Crystal  Space group  Case  Theory  Remark  Result
alpha-quartz SiO2  P3221  P on O's site, net spin 1 μB at charge +2 and 2 μB at charge +1, in a metastable form at charge +2  HISS  it has rearranged away from the named sites; the spin is unsure; one vibration describes it poorly; such values missed their lab check  electron–phonon coupling strength (Huang–Rhys factor) in charge state +2, from the geometry of charge state +1 56; effective vibrational energy ħΩ of the charge +2 state along the +2/+1 configuration coordinate 43 meV; electron–phonon coupling strength (Huang–Rhys factor) in charge state +1, from the geometry of charge state +2 170; effective vibrational energy ħΩ of the charge +1 state along the +2/+1 configuration coordinate 16 meV; luminescence band width at 0 K for capture of an electron by the defect with charge +2 0.66 eV
4H-SiC  P63mc  interstitial B, net spin 0 μB at charge +3 and 1 μB at charge +2, in a metastable form at charge +2  HISS  one vibration describes it poorly; such values missed their lab check  electron–phonon coupling strength (Huang–Rhys factor) in charge state +3, from the geometry of charge state +2 16; effective vibrational energy ħΩ of the charge +3 state along the +3/+2 configuration coordinate 60 meV; effective vibrational energy ħΩ of the charge +2 state along the +3/+2 configuration coordinate 55 meV; free-to-bound emission linewidth at 0 K (hole capture in charge state +2) 0.42 eV
monoclinic hafnium dioxide  -  N at an interstitial site neighboring H at an interstitial site, total magnetic moment 0 μB for q = +2 and 1 μB for q = +1, metastable configuration at q = +2  DD-r²SCAN  a lower electronic state was found; one charge is never the lowest (negative U); one vibration describes it poorly; from an extrapolated curve; such values missed their lab check  electron–phonon coupling strength (Huang–Rhys factor) in charge state +1, from the geometry of charge state +2 150
beta-trisilicon tetranitride  P6_3/m  N-site O, 3-fold Si-coordinated N site, mean distance 1.73 Å, total magnetic moment 0 μB for q = +1 and 1 μB for q = 0  DD-r²SCAN  one charge is never the lowest (negative U); one vibration describes it poorly; from an extrapolated curve; such values missed their lab check  electron–phonon coupling strength (Huang–Rhys factor) in charge state 0, from the geometry of charge state +1 72
indium gallium zinc oxide (InGaZnO4)  P2/m  H at an interstitial site neighboring Ga-site Sn, ordered cations, spin moment of 1 μB in the +1 charge state and 0 μB in the 0 charge state, with the +1 state in a metastable geometry  HSE06  one charge is never the lowest (negative U); the pair isn't bound at some charges; one vibration describes it poorly; such values missed their lab check  electron–phonon coupling strength (Huang–Rhys factor) in charge state +1, from the geometry of charge state 0 39; effective vibrational energy ħΩ of the charge +1 state along the +1/0 configuration coordinate 24 meV; electron–phonon coupling strength (Huang–Rhys factor) in charge state 0, from the geometry of charge state +1 44; effective vibrational energy ħΩ of the charge 0 state along the +1/0 configuration coordinate 34 meV
diamond cubic elemental silicon  -  Cl at an interstitial site neighboring substitutional S, spin-polarized, total moment 0 μB at charge state +1 and 1 μB at charge state 0  HISS  it has rearranged away from the named sites; one vibration describes it poorly; from an extrapolated curve; such values missed their lab check  electron–phonon coupling strength (Huang–Rhys factor) in charge state 0, from the geometry of charge state +1 26